r²SCAN+rVV10 with HSE06 band edges predicts that the point defect S$_{Hg}$ in α-HgS (remark: further charges may be stable) has a unpaired electrons (charge +2) of 0.00, a unpaired electrons (charge +1) of 1 and a unpaired electrons (charge 0) of 0.00. r²SCAN+rVV10 with HSE06 band edges predicts that the point defect O$_{Sb}$ in cubic K$_{2}$CsSb has a unpaired electrons (charge +1) of 0.00 and a unpaired electrons (charge 0) of 1. r²SCAN with HSE06 band edges predicts that the point defect Cr$_{Cu}$ in tetragonal CuSrSeF (P4/nmm) has a unpaired electrons (charge +1) of 4 and a unpaired electrons (charge 0) of 5. r²SCAN+rVV10 with HSE06 band edges gives the point defect Ca$_{Al}$ in tetragonal calcium aluminum telluride (CaAl$_{2}$Te$_{4}$) (P4/nbm) (site 2d at 0.75 0.25 0.5) (remark: further charges may be stable) a unpaired electrons (charge 0) of 1 and a unpaired electrons (charge -1) of 0.00. r²SCAN with HSE06 band edges gives interstitial Li in PdSO4 (C2/c) (remark: further charges may be stable) a unpaired electrons (charge +1) of 0.00 and a unpaired electrons (charge 0) of 1. r²SCAN+rVV10 with HSE06 band edges gives the point defect V$_{Se}$ in trigonal radium strontium selenide (Ra$_{2}$SrSe$_{3}$) (P$\bar{3}$m1) (site 2d at 1/3 2/3 0.85) (remark: further charges may be stable) a unpaired electrons (charge +2) of 0.00, a unpaired electrons (charge +1) of 1 and a unpaired electrons (charge 0) of 0.00. r²SCAN with HSE06 band edges predicts that the point defect Fe$_{Mg}$ in orthorhombic MgSiN$_{2}$ (Pna2$_{1}$) has a unpaired electrons (charge +1) of 5, a unpaired electrons (charge 0) of 4 and a unpaired electrons (charge -1) of 3. r²SCAN with HSE06 band edges predicts that the point defect V$_{Zn}$ in kesterite ZnAg$_{2}$GeS$_{4}$ (I$\bar{4}$) (remark: further charges may be stable) has a unpaired electrons (charge +2) of 0.00, a unpaired electrons (charge 0) of 0.00, a unpaired electrons (charge -1) of 1 and a unpaired electrons (charge -2) of 0.00.